DFT results

Formula; Case; Functional; Remark; Minimum energy thermochemically required for the reaction at 0 K [eV]
gas-phase ion-pair formation e⁻ + GaH3(py) → GaH2(py)⁺ + H⁻ + e⁻; py: pyridine; CCSD(T)//ωB97X-D3(BJ); not checked against measurements; 7.87
the gas-phase ion-pair formation e⁻ + IrCl3(OH) → IrCl2(OH)⁺ + Cl⁻ + e⁻; -; ωB97M-V//ωB97X-D3(BJ); not checked against measurements; 7.90
gas-phase dissociative ionization e⁻ + AuMe3 → AuMe2⁺ + CH3 + 2 e⁻; -; CCSD(T)//ωB97X-D3(BJ); not checked against measurements; 9.12
gas-phase reaction e + GaF2Br → GaFBr + F⁺ + 2e; -; B2GP-PLYP-D3(BJ)//ωB97X-D3(BJ); not checked against measurements; 22.50
OH⁻ + HfF2(OH) fragmentation channel in DEA to gaseous HfF2(OH)2; -; r2SCAN-D4//ωB97X-D3(BJ); not checked against measurements; 3.99
the gas-phase dissociative electron attachment e⁻ + Re(OH)3 → Re(OH)2⁻ + OH; -; PBE0-D3(BJ)//ωB97X-D3(BJ); not checked against measurements; 3.24
gas-phase ion-pair formation e⁻ + MoCl4(NEt2) → MoCl3(NEt2)⁺ + Cl⁻ + e⁻; -; PBE0-D3(BJ)//ωB97X-D3(BJ); not checked against measurements; 6.17
the gas-phase dissociative ionization e⁻ + CrO2HEt → CrO2Et + H⁺ + 2 e⁻; -; ωB97M-V//ωB97X-D3(BJ); "not checked against measurements; unsure, as CCSD(T) disagrees; the double hybrid and the other functionals disagree"; 15.51
gas-phase dissociative ionization e⁻ + SiMe2(vinyl) → SiMe(vinyl)⁺ + CH3 + 2 e⁻; -; r2SCAN-D4//ωB97X-D3(BJ); not checked against measurements; 10.20
the gas-phase dissociative ionization e⁻ + Ge(OEt)2 → Ge(OEt)⁺ + OEt + 2 e⁻; -; B2GP-PLYP-D3(BJ)//ωB97X-D3(BJ); "not checked against measurements; a structure keeps a stray imaginary mode"; 10.28
gas-phase dissociative ionization e⁻ + 1,4-C6H4F2 → C6H4F (SMILES Fc1cc[c]cc1) + F⁺ + 2 e⁻; parent molecule: 1,4-difluorobenzene; CCSD(T)//ωB97X-D3(BJ); -; 22.72
loss of O⁻ from ClO2F on gas-phase electron attachment to leave neutral ClOF; -; CCSD(T)//ωB97X-D3(BJ); not checked against measurements; 1.60